Computed values

1. rhombohedral dibismuth triselenide, P interstitial (P_{i}), with the pure elements as reservoirs: HSE06 hybrid DFT (remark: a lower state may be missing; not checked against measurements) formation energy (EF = Eg/2) 1.28 eV, thermodynamically stable charge state at EF = E_VBM + Eg/2 3 e, defect formation energy at the valence band maximum (q = +3) 0.02 eV, defect formation energy at the valence band maximum (q = -1) 3.00 eV
2. MgZn7Se8 in F-43m, cubic, Ta substituting for Mg (Ta_{Mg}), an ordered alloy, with the pure elements as reservoirs: rev-vdW-DF2 with HSE06 band edges (remark: not checked against measurements) formation energy (EF = Eg/2) 3.57 eV, thermodynamically stable charge state at EF = E_VBM + Eg/2 1 e
3. A-lanthanum sesquioxide, K substituting for La (K_{La}), with the pure elements as reservoirs: HSE06 hybrid DFT (remark: a hybrid suits this metal reservoir poorly; not checked against measurements) formation energy (EF = Eg/2) 5.43 eV, thermodynamically stable charge state at EF = E_VBM + Eg/2 -2 e, defect formation energy at the valence band maximum (q = 0) 8.33 eV, defect formation energy at the valence band maximum (q = -2) 10.66 eV
4. Dy2O3 in Ia-3, interstitial Si, with the pure elements as reservoirs: r2SCAN with HSE06 band edges (remark: a lower state may be missing; an unsure finite-size correction; the guest's 4f shell is frozen; not checked against measurements) formation energy (EF = Eg/2) 0.15 eV
5. luzonite Ga3AlAs4 in P-43m, cubic, Na substituting for Ga (Na_{Ga}), an ordered alloy, with the pure elements as reservoirs: rev-vdW-DF2 with HSE06 band edges (remark: not checked against measurements) formation energy (EF = Eg/2) 1.96 eV, thermodynamically stable charge state at EF = E_VBM + Eg/2 -2 e
6. tetragonal germanium(IV) oxide, Pd interstitial (Pd_{i}), with the pure elements as reservoirs: r2SCAN with HSE06 band edges (remark: a lower state may be missing; not checked against measurements) formation energy (EF = Eg/2) 5.80 eV, thermodynamically stable charge state at EF = E_VBM + Eg/2 2 e
7. rhombohedral moly disulfide, Ag interstitial (Ag_{i}), with the pure elements as reservoirs: r2SCAN+rVV10 with HSE06 band edges (remark: a lower state may be missing; not checked against measurements) formation energy (EF = Eg/2) 1.77 eV, thermodynamically stable charge state at EF = E_VBM + Eg/2 1 e
8. zircon-type hafnium(IV) silicate, Fe substituting for Si (Fe_{Si}), with the pure elements as reservoirs: HSE06 hybrid DFT (remark: a hybrid suits this metal reservoir poorly; not checked against measurements) formation energy (EF = Eg/2) 4.60 eV, thermodynamically stable charge state at EF = E_VBM + Eg/2 -1 e, defect formation energy at the valence band maximum (q = +2) 5.00 eV, defect formation energy at the valence band maximum (q = +1) 5.11 eV, defect formation energy at the valence band maximum (q = 0) 6.25 eV, defect formation energy at the valence band maximum (q = -1) 8.22 eV
9. ferroelectric lithium metaniobate in R3c, rhombohedral, Bi substituting for Nb (Bi_{Nb}), with the pure elements as reservoirs: rev-vdW-DF2 with HSE06 band edges (remark: not checked against measurements) formation energy (EF = Eg/2) 7.31 eV, thermodynamically stable charge state at EF = E_VBM + Eg/2 0.00 e
10. galena (lead monosulfide) in Fm-3m, cubic, P substituting for S (P_{S}), with the pure elements as reservoirs: rev-vdW-DF2 with HSE06 band edges (remark: not checked against measurements) formation energy (EF = Eg/2) 1.40 eV, thermodynamically stable charge state at EF = E_VBM + Eg/2 -1 e
11. Ga7AlAs8 in F-43m, cubic, Fe substituting for Al (Fe_{Al}), an ordered alloy, with the pure elements as reservoirs: r2SCAN with HSE06 band edges (remark: not checked against measurements) formation energy (EF = Eg/2) 1.93 eV, thermodynamically stable charge state at EF = E_VBM + Eg/2 -1 e
12. MgZnSe2 in P-4m2, P on Se's site, an ordered alloy, with the pure elements as reservoirs: r2SCAN+rVV10 with HSE06 band edges (remark: not checked against measurements) formation energy (EF = Eg/2) 2.21 eV, thermodynamically stable charge state at EF = E_VBM + Eg/2 -1 e
13. Ge4SeS3 in P-1, triclinic, Ni substituting for Ge (Ni_{Ge}), an ordered alloy, on the 2i site with 3 S neighbours at a mean 2.44 Å, with the pure elements as reservoirs: HSE06 hybrid DFT (remark: a hybrid suits this metal reservoir poorly; not checked against measurements) formation energy (EF = Eg/2) -0.43 eV, thermodynamically stable charge state at EF = E_VBM + Eg/2 -1 e, defect formation energy at the valence band maximum (q = 0) -0.21 eV, defect formation energy at the valence band maximum (q = -1) 0.39 eV
14. c-boron monophosphide, Pt substituting for B (Pt_{B}), with the pure elements as reservoirs: HSE06 hybrid DFT (remark: a hybrid suits this metal reservoir poorly; not checked against measurements) formation energy (EF = Eg/2) 3.49 eV, thermodynamically stable charge state at EF = E_VBM + Eg/2 0.00 e, defect formation energy at the valence band maximum (q = +1) 2.71 eV, defect formation energy at the valence band maximum (q = 0) 3.49 eV, defect formation energy at the valence band maximum (q = -1) 5.05 eV
15. rhombohedral dibismuth tritelluride, Rh substituting for Bi (Rh_{Bi}), with the pure elements as reservoirs: rev-vdW-DF2 with HSE06 band edges (remark: not checked against measurements) formation energy (EF = Eg/2) 0.57 eV, thermodynamically stable charge state at EF = E_VBM + Eg/2 0.00 e
16. Al7BN8 in Cm, monoclinic, Mn substituting for Al (Mn_{Al}), an ordered alloy, on the 4b site with 4 N neighbours at a mean 1.90 Å, with the pure elements as reservoirs: HSE06 hybrid DFT (remark: a hybrid suits this metal reservoir poorly; not checked against measurements) formation energy (EF = Eg/2) 2.40 eV, thermodynamically stable charge state at EF = E_VBM + Eg/2 -1 e, defect formation energy at the valence band maximum (q = +2) 0.15 eV, defect formation energy at the valence band maximum (q = +1) 1.31 eV, defect formation energy at the valence band maximum (q = 0) 2.71 eV, defect formation energy at the valence band maximum (q = -1) 4.93 eV